DFT results

Calculations on the reaction SiBrI2* → SiBrI* + I* on Si-terminated TaSi2(10-12) with harmonic transition-state theory on r2SCAN+rVV10//rev-vdW-DF2 (remark: the same calculation in rev-vdW-DF2 missed its lab check on barriers; the surface itself rearranges) yield a lg(k_rev/s⁻¹) at 300 °C, site-normalised, unit coverages of 7.5.
With r2SCAN+rVV10, we obtain for the reaction Hf(OtBu)4 → Hf(OtBu)3* + OtBu* (Hf(OtBu)4 = tetrakis(tert-butoxo)hafnium) at a full inhibitor layer of acetylacetone (enol) (bound by Hacac → C5H7O2* + ½ H2; 2.5 per nm²) on clean (0001) facet of Ru (cell footprint 1.57 nm²) (remark: not checked against measurements; the inhibitors move aside, over an unknown barrier) a final-state energy with products adsorbed, relative to reactants at infinite separation of -0.15 eV.
Calculations on the reaction Mo((CH3)3CN)2(N(CH3)2)2* + H* → Mo((CH3)3CN)2(N(CH3)2)* + HN(CH3)2* on Si-terminated tetragonal MoSi2(112) with harmonic transition-state theory on r2SCAN+rVV10//rev-vdW-DF2 (remark: the same calculation in rev-vdW-DF2 missed its lab check on barriers; the barrier may be far too high, as the path may not begin at the reactant's lowest pose) yield a log10 of the site-normalized forward rate constant in s⁻¹ at unit coverages, 200 °C of -4.0, a log10 of the site-normalized forward rate constant in s⁻¹ at unit coverages, 300 °C of -0.9, a log10 of the site-normalized forward rate constant in s⁻¹ at unit coverages, 400 °C of 1.3 and a lg(k_rev/s⁻¹) at 300 °C, site-normalised, unit coverages of -10.7.
Calculations on an isolated slab with 5 metal-atom layers built from bulk antipolar Pbca ZrO2 in the (211) orientation (reference cell for hkl: 10.1 × 5.3 × 5.1 Å, adsorbate loading per face: 8 H2O per 91 Å²) with r2SCAN on r2SCAN+rVV10 geometries (remark: not checked against measurements) yield a relative energy ΔE taking the bulk m-phase (P21/c) and isolated H2O at 0 K as zero of -46.7 meV per cation and a bulk energy of the parent phase with respect to monoclinic P21/c bulk of 39.8 meV per cation.
With harmonic transition-state theory on optB88-vdW//rev-vdW-DF2, we obtain for the reaction CCN* → C2* + N* on Si-terminated tetragonal WSi2(112) (remark: the same calculation in rev-vdW-DF2 missed its lab check on barriers; a much lower path may exist) a log10 of the forward rate constant in s⁻¹ at 200 °C of -4.2, a log10 of the forward rate constant in s⁻¹ at 300 °C of -1.2, a log10 of the forward rate constant in s⁻¹ at 400 °C of 0.9 and a lg(k_rev/s⁻¹) at 300 °C, site-normalised, unit coverages of 1.4.
Calculations on an O atom (bonded to 1 In, 1 Ga and 1 Zn; 3.36 Å from the defect) at interstitial H (charge +1; as a hydroxyl; nearest metals Ga at 2.3 Å, Ga at 2.5 Å, Ga at 2.6 Å, In at 2.7 Å and In at 3.5 Å) in amorphous In-Ga-Zn oxide (In:Ga:Zn = 2:2:1) with r²SCAN (remark: not checked against measurements; a learned potential made the glass; includes a lasting rearrangement of the glass; without the cell's charged background, about 0.2 eV higher per unit of positive charge; with the core hole its sign may differ) yield an O 1s binding energy shift in the initial-state approximation, relative to the O mean in the pristine film of 0.02 eV and an initial-state O 1s core-level binding energy shift relative to the same atom in the defect-free structure of 0.10 eV.
Calculations on the molybdenum–indium neutral-atom pair in isolation (ΔE = E_pair − ΣE_atom, lowest electronic state identified) with scalar-relativistic r2SCAN (remark: not checked against measurements) yield an interatomic potential at 1.4 Å of 46.22 eV, an interatomic potential at 1.5 Å of 30.85 eV, an interatomic potential at 1.6 Å of 20.47 eV, an interatomic potential at 1.8 Å of 8.804 eV, an interatomic potential at 2 Å of 3.392 eV and an interatomic potential at 2.2 Å of 0.735 eV.
Calculations on the reaction APTES → C9H22NO3Si* + H* (by N-H scission, with the H going to the surface's N; APTES = (3-aminopropyl)triethoxysilane) on clean (100)-oriented TiN surface (cell footprint 1.16 nm²) with r2SCAN+rVV10 (remark: the product is barely a minimum) yield a newly formed H-N bond length in the product of 1.07 angstrom.
Calculations on gaseous Ir(CO)3 (name: tricarbonyliridium) with ωB97M-V//ωB97X-D3(BJ) yield an Ir 5d character of the orbital vacated on vertical ionization of 31 %, a C 2p character of the orbital vacated on vertical ionization of 27 %, a C 2s character of the orbital vacated on vertical ionization of 13 %, an O 2p character of the orbital vacated on vertical ionization of 12 %, an Ir 6s character of the orbital vacated on vertical ionization of 9 % and a weight of the vertical-ionisation hole orbital outside the span of the occupied free-atom shells of 9 %.
With r2SCAN+rVV10//rev-vdW-DF2, we obtain for CH3CH2OH on F-precovered Ir(111) (11.6 F/nm²) (1.03 nm² of surface per periodic cell) (remark: the same calculation in rev-vdW-DF2 missed its lab check on clean surfaces) a chemisorption or physisorption energy (negative if bound) of -2.54 eV and an E_ads − E_ads(clean surface), positive if weaker of -1.54 eV.
Calculations on tBuCOOH adsorbed on bare θ-TaN(0001), ending in Ta (coverage 1.12 per nm², intact) with rev-vdW-DF2 (remark: the same calculation in r2SCAN+rVV10 missed its lab check; the surface is metastable, as it has a lower form; at best metastable, as a reacted form is lower in r2SCAN+rVV10) yield an E_slab+ads − E_slab − E_ads,free of -2.62 eV.
Calculations on La-doped ferroelectric HfO2 (Pca21, 6.25% cation substitution, 1.56% of O sites vacant for charge compensation) with dopants filling adjacent (001) cation planes one after another (mechanically free Hf30La2O63 cell, single-domain switching, spacer layers turning polar and polar layers nonpolar) with r²SCAN (remark: not checked against measurements) yield an activation barrier for ferroelectric switching of 57.0 meV per formula unit, an energy of the polarization-reversed state with respect to the starting state, for a fixed dopant arrangement of 11.8 meV per formula unit and a P_s = ΔP/2 along the c axis of 47.3 μC/cm2.
With ωB97M-V//ωB97X-D3(BJ), we obtain for the gas-phase dissociation CuCl(py)⁻ → Cu(py) + Cl⁻ (py: pyridine) (remark: not checked against measurements) a 0 K dissociation energy of 2.30 eV.
With optB88-vdW//rev-vdW-DF2, we obtain for the reaction CoCp(CO)2(g) + 1/2 H2(g) → Co(s) + CpH(g) + 2 CO(g) (remark: this method missed its lab check, putting depositions too far uphill) an electronic reaction energy ΔE_r of 1.67 eV, a reaction free energy at 200 °C with each gas at 1 bar of 0.52 eV, a reaction free energy at 300 °C with each gas at 1 bar of 0.28 eV and a reaction free energy at 400 °C with each gas at 1 bar of 0.06 eV.
With transition-state theory on HSE06-D3(BJ)//r2SCAN+rVV10, we obtain for the reaction SiH2Cl* → SiH2* + Cl* (decomposition of an adsorbed fragment; the group's Cl moves to a surface Si atom that is three or more bonds from its site, and its Si atom bonds to a surface Si atom that is bonded to its site) at two neighbouring rebonded atoms at a step's foot (Si-SiH2Cl and Si-Cl) on otherwise clean silicon (001) surface with (2×1) terraces separated by rebonded SB steps (cell cross-section 4.73 nm² parallel to the surface) (remark: r2SCAN+rVV10 missed its lab check on barriers; a bare dimer is flat rather than buckled in some state; its electronic state is in doubt; the steps were kept buckled, though a level form with spins is lower in some methods) a log10 of the rate constant in s⁻¹ at 400 °C of 4.9, a log10 of the rate constant in s⁻¹ at 600 °C of 6.8, a log10 of the rate constant in s⁻¹ at 800 °C of 8.0 and a log10 of the rate constant in s⁻¹ at 1000 °C of 8.8.
With transition-state theory on r2SCAN+rVV10, we obtain for the reaction Ca-O + H2O → Ca-OH + H-O of one molecule with one Ca-O bond in CaMgSi2O6 in the amorphous state (at one 2.36 Å bond picked as typical, with the attacked Ca bonded to 6 O, and the leaving O to 1 Si, 1 Mg and 1 Ca at angles of 104° and 129° to the bond) (remark: not checked against measurements; a learned potential made the glass; other bonds change too; the search is unsure in glasses with a metal; the attacked bond doesn't fully break; no tunnelling or back reaction) a log10 of the reaction rate constant k in s⁻¹ at 400 °C, starting from the molecular precursor state beside the bond of -2.0, a log10 per-bond rate (s⁻¹, equilibrated with 1 bar of gas, 400 °C) of -3.0, a log10 of the reaction rate constant k in s⁻¹ at 900 °C, starting from the molecular precursor state beside the bond of 4.3 and a log10 per-bond rate (s⁻¹, equilibrated with 1 bar of gas, 900 °C) of 0.3.